Relaxed structures from a DFT study of Hf(cyclo[CCHCHCHCH])Cp adsorbed on Si-terminated HfSi(210) (axes b < c < a)

They can include metastable forms and reference structures, such as a clean host or a free molecule. Learned potentials proposed many of the starting structures, and made any amorphous part.

A slab (C10H9Hf49Si48), relaxed in rev-vdW-DF2 with the first 40 atoms held:
116
Lattice="14.6273 0 0 -0.3528 14.6231 0 0 0 25" pbc="T T F"
Si 0.354 1.42 6
Si 6.852 2.216 6
Si 11.236 5.076 6
Si 3.107 5.872 6
Si 7.491 8.732 6
Si 13.99 9.527 6
Si 3.746 12.387 6
Si 10.244 13.183 6
Hf 12.425 0.544 6.156
Hf 2.293 3.295 6.156
Hf 8.68 4.2 6.156
Hf 13.176 6.951 6.156
Hf 4.935 7.856 6.156
Hf 9.431 10.607 6.156
Hf 1.19 11.512 6.156
Hf 5.686 14.262 6.156
Hf 9.094 0.878 6.669
Hf 13.59 3.629 6.669
Hf 5.349 4.534 6.669
Hf 9.845 7.285 6.669
Hf 1.604 8.19 6.669
Hf 6.1 10.94 6.669
Hf 12.486 11.846 6.669
Hf 2.355 14.596 6.669
Si 4.535 1.957 6.825
Si 11.034 2.753 6.825
Si 0.79 5.613 6.825
Si 7.289 6.409 6.825
Si 11.673 9.269 6.825
Si 3.543 10.065 6.825
Si 7.928 12.925 6.825
Si -0.201 13.721 6.825
Si 4.901 0.217 8.543
Si 9.285 3.077 8.543
Si 1.156 3.873 8.543
Si 5.54 6.732 8.543
Si 12.038 7.528 8.543
Si 1.795 10.388 8.543
Si 8.293 11.184 8.543
Si 12.677 14.044 8.543
Hf 10.105 13.192 8.743
Hf 0.338 1.288 8.761
Hf 6.723 2.199 8.776
Hf 11.231 4.945 8.754
Hf 2.967 5.865 8.762
Hf 7.486 8.589 8.755
Hf 13.853 9.513 8.758
Hf 3.747 12.254 8.761
Hf 3.388 2.557 9.243
Hf 7.908 5.275 9.246
Hf 14.269 6.213 9.244
Hf 4.158 8.934 9.247
Hf 0.427 12.587 9.213
Hf 6.801 13.515 9.238
Hf 11.655 1.625 9.257
Si 13.502 3.595 9.349
Hf 10.532 9.864 9.259
Si 6.017 10.89 9.342
Si 12.468 11.757 9.337
Si 2.266 14.561 9.336
Si 9.065 0.796 9.382
Si 5.308 4.448 9.352
Si 9.757 7.244 9.35
Si 1.556 8.11 9.355
Si 10.752 12.014 11.114
Hf 4.778 0.25 11.191
Hf 9.279 2.997 11.191
Hf 1.051 3.88 11.189
Hf 5.53 6.633 11.189
Hf 11.929 7.543 11.194
Hf 1.788 10.298 11.183
Hf 8.194 11.188 11.222
Hf 12.632 13.951 11.208
Si 6.32 9.224 11.319
Si 2.592 12.901 11.347
Si 7.384 1.09 11.358
Si 13.816 1.921 11.37
Si 3.619 4.738 11.368
Si 10.072 5.577 11.352
Si -0.135 8.415 11.389
Hf 1.488 0.601 11.606
Hf 5.982 3.336 11.629
Hf 12.364 4.257 11.618
Hf 2.229 6.987 11.629
Hf 8.59 7.878 11.607
Hf 4.822 11.505 11.586
Hf 13.081 10.67 11.671
Hf 9.442 14.266 11.701
Si 0.281 12.634 11.957
Si 6.654 13.385 11.999
Si 11.499 1.689 12.054
Si 3.391 2.414 12.063
Si 7.748 5.289 12.069
Si 14.272 6.071 12.056
Si 3.989 8.933 12.067
Si 10.496 9.7 12.116
C 7.989 12.912 13.3
H 7.367 10.783 13.728
H 13.776 10.778 13.766
Hf 10.57 11.973 13.781
H 9.242 0.265 14
C 7.966 11.653 14.012
C 8.845 13.79 14.107
C 12.872 11.213 14.256
H 13.418 13.398 14.26
C 12.834 12.587 14.686
H 11.89 9.387 15.127
C 12.043 10.463 15.161
C 8.591 11.809 15.273
C 9.095 13.132 15.354
C 11.982 12.668 15.803
H 8.597 11.061 16.061
C 11.508 11.359 16.105
H 9.519 13.606 16.233
H 11.756 13.579 16.351
H 10.835 11.097 16.917

A slab (C10H9Hf49Si48), relaxed in rev-vdW-DF2 with the first 40 atoms held:
116
Lattice="14.6273 0 0 -0.3528 14.6231 0 0 0 25" pbc="T T F"
Si 0.354 1.42 6
Si 6.852 2.216 6
Si 11.236 5.076 6
Si 3.107 5.872 6
Si 7.491 8.732 6
Si 13.99 9.527 6
Si 3.746 12.387 6
Si 10.244 13.183 6
Hf 12.425 0.544 6.156
Hf 2.293 3.295 6.156
Hf 8.68 4.2 6.156
Hf 13.176 6.951 6.156
Hf 4.935 7.856 6.156
Hf 9.431 10.607 6.156
Hf 1.19 11.512 6.156
Hf 5.686 14.262 6.156
Hf 9.094 0.878 6.669
Hf 13.59 3.629 6.669
Hf 5.349 4.534 6.669
Hf 9.845 7.285 6.669
Hf 1.604 8.19 6.669
Hf 6.1 10.94 6.669
Hf 12.486 11.846 6.669
Hf 2.355 14.596 6.669
Si 4.535 1.957 6.825
Si 11.034 2.753 6.825
Si 0.79 5.613 6.825
Si 7.289 6.409 6.825
Si 11.673 9.269 6.825
Si 3.543 10.065 6.825
Si 7.928 12.925 6.825
Si -0.201 13.721 6.825
Si 4.901 0.217 8.543
Si 9.285 3.077 8.543
Si 1.156 3.873 8.543
Si 5.54 6.732 8.543
Si 12.038 7.528 8.543
Si 1.795 10.388 8.543
Si 8.293 11.184 8.543
Si 12.677 14.044 8.543
Hf 11.23 4.943 8.749
Hf 2.974 5.876 8.749
Hf 0.349 1.283 8.766
Hf 6.713 2.213 8.755
Hf 7.49 8.597 8.755
Hf 13.861 9.517 8.763
Hf 3.742 12.252 8.76
Hf 10.108 13.177 8.762
Hf 11.656 1.623 9.248
Hf 7.91 5.281 9.241
Hf 14.273 6.213 9.22
Hf 4.165 8.933 9.246
Hf 10.524 9.869 9.242
Hf 0.423 12.587 9.248
Hf 6.782 13.518 9.241
Hf 3.401 2.554 9.267
Si 13.503 3.586 9.346
Si 9.761 7.247 9.345
Si 9.053 0.796 9.352
Si 5.319 4.449 9.357
Si 1.576 8.102 9.407
Si 6.014 10.899 9.351
Si 12.449 11.761 9.353
Si 2.27 14.556 9.355
Hf 4.81 0.219 11.181
Hf 9.292 2.996 11.184
Hf 1.046 3.874 11.182
Si 3.622 4.697 11.209
Hf 5.546 6.634 11.208
Hf 11.949 7.544 11.172
Hf 1.807 10.305 11.197
Hf 8.201 11.191 11.187
Hf 12.679 13.95 11.19
Si 7.382 1.079 11.321
Si 10.094 5.59 11.342
Si 6.334 9.233 11.348
Si 13.828 1.917 11.374
Si -0.094 8.395 11.365
Si 10.77 12.046 11.371
Si 2.596 12.888 11.367
Hf 1.472 0.575 11.623
Hf 12.359 4.243 11.609
Hf 8.629 7.915 11.612
Hf 13.137 10.645 11.626
Hf 4.882 11.562 11.623
Hf 9.391 14.302 11.624
Hf 6.013 3.342 11.667
Hf 2.27 6.923 11.826
Si 7.791 5.328 12.023
Si 14.221 6.082 11.983
Si 11.499 1.64 12.062
Si 3.375 2.402 12.148
Si 4.023 8.964 12.06
Si 10.547 9.723 12.06
Si 0.27 12.604 12.066
Si 6.797 13.379 12.056
H 6.917 2.579 13.548
H 0.85 4.305 13.834
C 2.282 6.061 13.912
Hf 4.018 4.339 14.095
C 6.149 3.02 14.229
C 1.631 4.856 14.367
H 4.809 1.255 14.605
H 7.122 4.964 14.789
C 5.167 2.233 14.916
C 6.389 4.195 15.016
C 3.132 6.444 15.015
H 3.781 7.318 15.021
C 2.062 4.522 15.674
C 4.76 2.947 16.058
C 5.528 4.157 16.122
C 2.961 5.539 16.092
H 1.718 3.68 16.271
H 4.024 2.62 16.788
H 5.484 4.903 16.908
H 3.425 5.603 17.073

A slab (C10H9Hf49Si48), relaxed in rev-vdW-DF2 with the first 40 atoms held:
116
Lattice="14.6273 0 0 -0.3528 14.6231 0 0 0 25" pbc="T T F"
Si 0.354 1.42 6
Si 6.852 2.216 6
Si 11.236 5.076 6
Si 3.107 5.872 6
Si 7.491 8.732 6
Si 13.99 9.527 6
Si 3.746 12.387 6
Si 10.244 13.183 6
Hf 12.425 0.544 6.156
Hf 2.293 3.295 6.156
Hf 8.68 4.2 6.156
Hf 13.176 6.951 6.156
Hf 4.935 7.856 6.156
Hf 9.431 10.607 6.156
Hf 1.19 11.512 6.156
Hf 5.686 14.262 6.156
Hf 9.094 0.878 6.669
Hf 13.59 3.629 6.669
Hf 5.349 4.534 6.669
Hf 9.845 7.285 6.669
Hf 1.604 8.19 6.669
Hf 6.1 10.94 6.669
Hf 12.486 11.846 6.669
Hf 2.355 14.596 6.669
Si 4.535 1.957 6.825
Si 11.034 2.753 6.825
Si 0.79 5.613 6.825
Si 7.289 6.409 6.825
Si 11.673 9.269 6.825
Si 3.543 10.065 6.825
Si 7.928 12.925 6.825
Si -0.201 13.721 6.825
Si 4.901 0.217 8.543
Si 9.285 3.077 8.543
Si 1.156 3.873 8.543
Si 5.54 6.732 8.543
Si 12.038 7.528 8.543
Si 1.795 10.388 8.543
Si 8.293 11.184 8.543
Si 12.677 14.044 8.543
Hf 2.983 5.849 8.732
Hf 0.35 1.287 8.761
Hf 6.713 2.21 8.762
Hf 11.232 4.942 8.757
Hf 7.488 8.6 8.753
Hf 13.865 9.516 8.756
Hf 3.735 12.259 8.753
Hf 10.116 13.172 8.767
Hf 11.653 1.618 9.244
Hf 3.393 2.556 9.239
Hf 14.272 6.197 9.223
Hf 4.189 8.94 9.211
Hf 10.529 9.871 9.231
Hf 0.422 12.591 9.25
Hf 6.783 13.528 9.241
Hf 7.91 5.284 9.252
Si 9.756 7.25 9.345
Si 6.017 10.913 9.337
Si 9.055 0.795 9.353
Si 13.498 3.581 9.352
Si 5.317 4.454 9.351
Si 1.639 8.072 9.45
Si 12.455 11.754 9.386
Si 2.268 14.56 9.352
Si -0.09 8.37 11.123
Hf 4.808 0.227 11.186
Hf 9.286 2.989 11.188
Hf 1.047 3.879 11.191
Hf 5.561 6.657 11.184
Hf 11.938 7.552 11.184
Hf 1.755 10.317 11.22
Hf 8.204 11.203 11.182
Hf 12.676 13.962 11.195
Si 3.63 4.726 11.274
Si 10.075 5.586 11.345
Si 7.378 1.079 11.37
Si 13.825 1.924 11.367
Si 6.346 9.256 11.36
Si 10.783 12.047 11.376
Si 2.584 12.899 11.357
Hf 1.487 0.614 11.622
Hf 5.999 3.332 11.616
Hf 12.335 4.227 11.613
Hf 8.613 7.902 11.612
Hf 4.885 11.578 11.6
Hf 9.387 14.302 11.626
Hf 13.158 10.6 11.705
Si 4.021 9.037 11.928
Si 3.416 2.421 12.049
Si 14.215 6.069 12.015
Si 10.499 9.719 12.007
Si 0.267 12.641 12.049
Si 11.501 1.634 12.068
Si 7.752 5.298 12.063
Si 6.802 13.38 12.062
Hf 2.308 6.937 12.202
Hf 14.236 8.277 13.725
H 12.677 11.203 13.952
H 3.721 4.725 14.267
H 1.062 5.009 14.326
C 3.183 5.67 14.308
C 1.78 5.827 14.331
C 3.774 6.957 14.365
C 1.449 7.238 14.387
H 4.843 7.167 14.396
C 2.721 7.908 14.457
C 13.103 10.339 14.499
H 2.862 8.982 14.558
H 11.323 8.999 14.76
C 12.342 9.253 15.039
H 0.542 11.062 14.977
C 14.376 10.34 15.159
C 13.162 8.558 15.957
C -0.21 9.24 16.038
H 12.884 7.668 16.518
H 0.634 8.944 16.655

A slab (C10H9Hf49Si48), relaxed in rev-vdW-DF2 with the first 40 atoms held:
116
Lattice="14.6273 0 0 -0.3528 14.6231 0 0 0 25" pbc="T T F"
Si 0.354 1.42 6
Si 6.852 2.216 6
Si 11.236 5.076 6
Si 3.107 5.872 6
Si 7.491 8.732 6
Si 13.99 9.527 6
Si 3.746 12.387 6
Si 10.244 13.183 6
Hf 12.425 0.544 6.156
Hf 2.293 3.295 6.156
Hf 8.68 4.2 6.156
Hf 13.176 6.951 6.156
Hf 4.935 7.856 6.156
Hf 9.431 10.607 6.156
Hf 1.19 11.512 6.156
Hf 5.686 14.262 6.156
Hf 9.094 0.878 6.669
Hf 13.59 3.629 6.669
Hf 5.349 4.534 6.669
Hf 9.845 7.285 6.669
Hf 1.604 8.19 6.669
Hf 6.1 10.94 6.669
Hf 12.486 11.846 6.669
Hf 2.355 14.596 6.669
Si 4.535 1.957 6.825
Si 11.034 2.753 6.825
Si 0.79 5.613 6.825
Si 7.289 6.409 6.825
Si 11.673 9.269 6.825
Si 3.543 10.065 6.825
Si 7.928 12.925 6.825
Si -0.201 13.721 6.825
Si 4.901 0.217 8.543
Si 9.285 3.077 8.543
Si 1.156 3.873 8.543
Si 5.54 6.732 8.543
Si 12.038 7.528 8.543
Si 1.795 10.388 8.543
Si 8.293 11.184 8.543
Si 12.677 14.044 8.543
Hf 0.349 1.284 8.749
Hf 11.229 4.941 8.748
Hf 6.717 2.212 8.76
Hf 2.971 5.869 8.758
Hf 7.489 8.595 8.761
Hf 13.854 9.527 8.759
Hf 3.742 12.256 8.758
Hf 10.109 13.179 8.756
Hf 11.651 1.621 9.232
Hf 4.167 8.933 9.245
Hf 10.526 9.866 9.246
Hf 0.424 12.589 9.242
Hf 6.782 13.522 9.245
Hf 3.393 2.55 9.251
Hf 7.916 5.281 9.251
Hf 14.27 6.215 9.256
Si 6.016 10.901 9.35
Si 12.445 11.762 9.348
Si 9.052 0.795 9.351
Si 13.498 3.594 9.389
Si 5.31 4.452 9.356
Si 9.764 7.247 9.354
Si 1.57 8.109 9.372
Si 2.271 14.559 9.353
Hf 4.813 0.231 11.189
Hf 9.303 2.982 11.184
Hf 1.074 3.892 11.181
Hf 5.563 6.646 11.18
Hf 11.941 7.582 11.177
Hf 1.813 10.326 11.186
Hf 8.203 11.194 11.186
Hf 12.681 13.954 11.181
Si 13.836 1.912 11.293
Si 3.652 4.733 11.331
Si -0.093 8.452 11.326
Si 7.388 1.083 11.368
Si 10.109 5.575 11.353
Si 6.345 9.238 11.364
Si 10.771 12.049 11.36
Si 2.6 12.907 11.367
Hf 1.498 0.619 11.622
Hf 6.016 3.337 11.623
Hf 8.634 7.911 11.625
Hf 13.136 10.67 11.625
Hf 4.887 11.573 11.618
Hf 9.392 14.296 11.618
Hf 2.263 6.955 11.699
Hf 12.405 4.231 11.814
Si 11.515 1.601 12.024
Si 14.266 6.169 12.011
Si 4.024 8.978 12.03
Si 3.432 2.416 12.066
Si 7.781 5.299 12.063
Si 10.543 9.732 12.066
Si 0.281 12.624 12.06
Si 6.804 13.378 12.06
H 3.354 6.902 13.621
C 12.897 3.976 14.004
H 14.091 2.081 14.153
Hf 0.44 5.051 14.283
C 2.564 6.508 14.303
C 13.754 3.004 14.623
H 1.153 8.235 14.568
H 3.55 4.59 14.906
H 12.133 5.907 14.878
C 1.536 7.28 14.925
C 12.728 5.003 15.004
C 2.807 5.358 15.115
C 14.107 3.423 15.933
C 1.126 6.591 16.089
C 13.448 4.659 16.177
C 1.938 5.417 16.223
H 0.106 2.879 16.637
H 0.379 6.939 16.796
H 1.893 4.702 17.04
H 13.482 5.224 17.106
